DFT results

a (101)-oriented FeCu2Al7 surface (space group P4/mnc, tetragonal) (top layer CuAl, then Al) was studied in DFT (r2SCAN), where its vacuum work function equals 4.06 eV.

Mg_i in Mg2SeS (space group R-3m, rhombohedral) was studied in r²SCAN with HSE06 band edges (remark: further charges may be stable), where its unpaired-spin count for q = +2 equals 0.00 and its unpaired-spin count for q = +1 equals 1.

a (111)-oriented CsCl-type AuZn surface (top layer Zn, then Au and, on the other side, top layer Au, then Zn) was studied in DFT (r2SCAN), where its average surface energy of the two slab faces equals 0.95 J m-2 and its mean surface stress (fxx + fyy)/2 (tension positive) equals 0.5 N/m.

The (101) surface of Fe7Zn (space group I4/mmm) (ending in half a plane of Zn over Fe) was studied in DFT (r2SCAN), where its local magnetic moment of the topmost Fe atoms equals 2.98 μ_B.

The (101) facet of lanthanum oxytelluride (La2O2Te) (space group I4/mmm, tetragonal) (top layer a half-occupied layer of Te, then O, from the bulk band edges) was studied in hybrid DFT (HSE06), where its valence band maximum below the vacuum level equals 5.36 eV.

Within DD-RSH-CAM, Li_Be in Be2SnSiAs4 (space group I-4, tetragonal) (site 2c at 0 0.5 0.25) is found to have a trap level Et − Ev (-1/0) of 0.03 eV and a trap depth Ec − Et (-1/0) of 1.31 eV.

A neutral Zr vacancy in Gd4Zr3O12 (space group P-1) (site 2i at 0.15 0.6 0.33, Zr-rich) was studied in DFT (r2SCAN), where its formation enthalpy equals 15.34 eV.

Neutral V_Ta in TaPd2 (space group Immm, orthorhombic) (Ta-rich) was studied in DFT (r2SCAN), where its formation enthalpy equals 2.72 eV.

Within DFT (r2SCAN), La2Cu2O5 (space group Pbam) is found to have a computed Eg of 0.87 eV.

Within r²SCAN with HSE06 band edges, Al_Ge in Mg6GeO8 (space group Fm-3m, cubic) (remark: further charges may be stable) is found to have an unpaired-spin count for q = 0 of 1 and an unpaired-spin count for q = -1 of 0.00.

F_i in bixbyite indium oxide was studied in hybrid DFT (HSE06) (remark: F_i can rearrange into a lower defect; shallow levels aren't counted), where its lowest stable net charge equals -1 e.

a (100)-oriented TaNiGa surface (space group F-43m, cubic) (top layer TaGa, then Ni) was studied in DFT (r2SCAN), where its vacuum work function equals 4.26 eV.

Sr_i in strontium thioaluminate (SrAl2S4) (space group Fddd, orthorhombic) was studied in r²SCAN with HSE06 band edges (remark: further charges may be stable), where its unpaired-spin count for q = +2 equals 0.00 and its unpaired-spin count for q = +1 equals 1.

Na vacancy in Na2AuSb (space group Cmcm) was studied in hybrid DFT (HSE06), where its trap level Et − Ev (-1/0) equals 0.01 eV and its trap depth Ec − Et (-1/0) equals 0.65 eV.

Mg on Al's site in In3AlO6 (space group R-3) (site 3b at 0 0 0.5) was studied in r²SCAN with HSE06 band edges (remark: further charges may be stable), where its photoluminescence linewidth at 300 K for recombination of a conduction-band electron with the defect in charge state 0 equals 0.58 eV.

Within DFT (r2SCAN), a (0001)-oriented Ag3NSeO3 surface (space group R3c, rhombohedral) (top layer a half-occupied layer of Ag, then 3 O, from the bulk band edges) is found to have an E_vac − E_CBM of 5.13 eV.

Within DFT (r2SCAN), Ga on Al's site next to a vacancy of O in θ-Al2O3 (space group C2/m) (remark: Ga_Al–v_O(+2) has rearranged away from the named sites) is found to have a metastable trap level Et − Ev (+1/+2) of 1.81 eV.

A statistically disordered mixed crystal of ZnxMg1−xTiO3 (x = 0.375) (space group R-3, rhombohedral) was studied in DFT (r2SCAN), where its average Zn–O bond length equals 2.12 Å and its average Mg–O bond length equals 2.10 Å.

a (0001)-oriented Fe6Si surface (space group R-3m, rhombohedral) (top layer Si, then Fe and, on the other side, top layer Fe, then Fe, Fe, Fe and Fe) was studied in DFT (r2SCAN), where its average surface energy of the two slab faces equals 2.45 J m-2 and its mean surface stress (fxx + fyy)/2 (tension positive) equals 0.9 N/m.

Within hybrid DFT (HSE06), a statistically disordered mixed crystal of Cu2Cd0.5Zn0.5GeSe4 (space group I-42m, tetragonal) is found to have a computed Eg of 0.84 eV.

The (010) surface of Sr3Bi2O (space group Cmcm) (ending in Sr over Bi) was studied in r²SCAN+rVV10, where its direction-averaged surface stress (tensile positive) equals 0.3 N/m.

a (31-1)-oriented Ca2Ti3O8 surface (space group C2/m, monoclinic) (top layer 2 O, then Ti, from the bulk band edges) was studied in DFT (r2SCAN), where its valence band maximum below the vacuum level equals 6.83 eV.

Within DD-RSH-CAM, Li_i in palladium selenite (PdSeO3) (space group P2_1/m, monoclinic) is found to have a trap level Et − Ev (0/+1) of 3.50 eV and a trap depth Ec − Et (0/+1) of 0.99 eV.

Within DD-RSH-CAM, B vacancy in Pb4O(BO3)(PO4) (space group P21/c) is found to have a trap level Et − Ev (-3/+1) of 2.15 eV and a trap depth Ec − Et (-3/+1) of 2.66 eV.

Sc_Al-V_N in w-aluminum nitride was studied in hybrid DFT (HSE06), where its association energy ((Sc_Al-V_N)^+3 formed from Sc_Al^0 + V_N^+3, > 0 is attractive) equals 0.25 eV, its association energy ((Sc_Al-V_N)^+2 formed from Sc_Al^0 + V_N^+2, > 0 is attractive) equals 0.50 eV, its association energy ((Sc_Al-V_N)^+1 formed from Sc_Al^0 + V_N^+1, > 0 is attractive) equals 0.42 eV, its association energy ((Sc_Al-V_N)^0 formed from Sc_Al^0 + V_N^0, > 0 is attractive) equals 1.03 eV, its association energy ((Sc_Al-V_N)^-1 formed from Sc_Al^0 + V_N^-1, > 0 is attractive) equals 1.57 eV and its association energy ((Sc_Al-V_N)^-2 formed from Sc_Al^0 + V_N^-2, > 0 is attractive) equals 1.83 eV.

Within DFT (r2SCAN), La3AlO6 (space group Cmc2_1, orthorhombic) is found to have a V/N of 15.6 Å³/atom.

Within r²SCAN+rVV10 with HSE06 band edges, Rh_W in 2H-tungsten diselenide is found to have an E_ZPL (hole capture, initial charge -1) of 0.77 eV, a lattice relaxation energy for hole capture by the -1 charge state of 0.13 eV, an average vibrational quantum for hole capture by a center of charge -1 of 16 meV, a classical activation energy for non-radiative capture of a hole by the defect with charge -1 of 0.78 eV, an emission maximum assuming radiative hole capture by a center of charge -1 of 0.64 eV and an emission linewidth at 300 K for hole capture by the -1 charge state of 0.20 eV.

Within r²SCAN with HSE06 band edges, Y_i in LaY7O12 (space group C2/c, monoclinic) (in the growth that favours it most) (remark: further charges may be stable) is found to have a charge-state +3 formation energy (EF at the VB maximum) of -8.15 eV, a charge-state +2 formation energy (EF at the VB maximum) of -4.25 eV, a charge-state +1 formation energy (EF at the VB maximum) of 0.14 eV, a charge-state 0 formation energy (EF at the VB maximum) of 5.01 eV, a charge-state -1 formation energy (EF at the VB maximum) of 9.72 eV and a charge-state -2 formation energy (EF at the VB maximum) of 14.82 eV.

Cl interstitial migration in zincblende gallium arsenide (-1 charge state) was studied in RPA+ on HSE06's orbitals (remark: not checked against measurements), where its three-dimensional diffusion barrier equals 0.84 eV.

Cl_O in Lu3B5O12 (space group Pmna, orthorhombic) (site 4h at 0 0.24 0.07) was studied in r²SCAN with HSE06 band edges, where its trap level Et − Ev (-1/+1) equals 5.84 eV and its trap depth Ec − Et (-1/+1) equals 1.33 eV.

Hole self-trapping in m-zirconia was studied in DFT (r2SCAN), where its EST equals 0.38 eV, its height of the level above the top of the valence band equals 1.26 eV, its distortion energy E_dist equals 0.88 eV and its hopping barrier equals 0.06 eV.

Sc2S2BrCl (space group Pmm2) was studied in r²SCAN+rVV10, where its distance to the convex hull equals 1 meV/atom, its cohesive energy equals 5.12 eV/atom and its crystal density equals 3.09 g/cm^3.